Simulation summary

According to PET-OMat-S (machine-learned potential), a tetragonal NiCu2Zn3(110) slab (P4/mmm, no. 123) (7.6 Å film) has a surface energy of 1.33 J/m².
At the PBEsol+SOC level, a hexagonal NpBr3(0001) slab (P63/m, no. 176) (6.5 Å film) shows a surface energy of 0.36 J/m².
According to PET-MAD-S 1.6 (machine-learned potential), a trigonal Hf3NbAl2(10-10) slab (P-3m1, no. 164) (8.3 Å film) has a surface energy of 2.18 J/m².
At the SevenNet-0 (machine-learned potential) level, an orthorhombic RuNi4(001) slab (Immm, no. 71) (6.2 Å film) shows a surface energy of 2.07 J/m².
At the WC level, a triclinic Sc5SeS5(010) slab (P-1, no. 2) (10.9 Å film) (remark: doubtful: it includes the strain energy of another functional's geometry) shows a surface energy of 1.61 J/m².
According to mBEEF, a trigonal BaInGe(11-20) slab (P3m1, no. 156) (6.8 Å film) (remark: doubtful: it includes the strain energy of another functional's geometry) has a surface energy of 0.57 J/m².
According to PET-OMAD-S (machine-learned potential), a monoclinic CsInBr2(001) slab (C2/c, no. 15) (16.7 Å film) has a surface energy of 0.06 J/m².
According to BLYP, a tetragonal Zr5GaSn2(100) slab (I4/mcm, no. 140) (11.1 Å film) (remark: doubtful: it includes the strain energy of another functional's geometry) has a surface energy of 1.14 J/m².
According to MACE-MPA-0 (machine-learned potential), the (110) surface of IrInO4 (I41md) (9.3 Å film) has a surface energy of 0.90 J/m².
According to rev-vdW-DF2, a rhombohedral BaSrPdGa(11-20) slab (R3m, no. 160) (6.7 Å film) (remark: doubtful: it includes the strain energy of another functional's geometry) has a surface energy of 0.62 J/m².
According to PET-MAD-S 1.6 (machine-learned potential), an orthorhombic Hf2Pd2Au(110) slab (Cmcm, no. 63) (9.3 Å film) (remark: doubtful) has a surface energy of 1.87 J/m².
According to GGA-PBEsol, the (100) surface of PtAl3 (Pnma) (10.2 Å film) has a surface energy of 1.70 J/m².
At the GGA-PBEsol level, a tetragonal TiTa8(100) slab (I4/mmm, no. 139) (4.9 Å film) shows a surface energy of 2.72 J/m².
According to MACE-MPA-0 (machine-learned potential), an orthorhombic CaMgCu(100) slab (Pbcm, no. 57) (17.1 Å film) has a surface energy of 0.55 J/m².
At the PET-MAD-S 1.6 (machine-learned potential) level, a rhombohedral AgGaTe2(11-20) slab (R3m, no. 160) (4.4 Å film) shows a surface energy of 0.15 J/m².
At the GGA-PBEsol level, an orthorhombic Mn2PAs(100) slab (Pmn21, no. 31) (9.7 Å film) shows a surface energy of 1.92 J/m².
At the r²SCAN level, an orthorhombic MoPt2(100) slab (Immm, no. 71) (6.9 Å film) shows a surface energy of 2.60 J/m².
According to r²SCAN, a cubic IrPdCuGa(110) slab (F-43m, no. 216) (8.4 Å film) has a surface energy of 1.76 J/m².
At the PET-OMat-S (machine-learned potential) level, the (100) surface of Pd2Al (Pnma) (5.4 Å film) shows a surface energy of 1.52 J/m².
At the GGA-PBEsol level, the (010) surface of Pt6Cu5Al (Cmmm) (11.7 Å film) shows a surface energy of 2.10 J/m².
At the HSE06 level, a tetragonal SrSc2In3(101) slab (P4/mmm, no. 123) (6.9 Å film) (remark: doubtful: it includes the strain energy of another functional's geometry) shows a surface energy of 0.94 J/m².
According to HSE06, a monoclinic InGa2PSb2(010) slab (Cm, no. 8) (8.5 Å film) has a surface energy of 0.46 J/m².
According to GGA-PBEsol, a tetragonal Ti4Ga5Sn(110) slab (P4/m, no. 83) (9.0 Å film) has a surface energy of 2.08 J/m².
At the BEEF-vdW level, a tetragonal TaPt8(110) slab (I4/mmm, no. 139) (17.7 Å film) (remark: doubtful: it includes the strain energy of another functional's geometry) shows a surface energy of 1.69 J/m².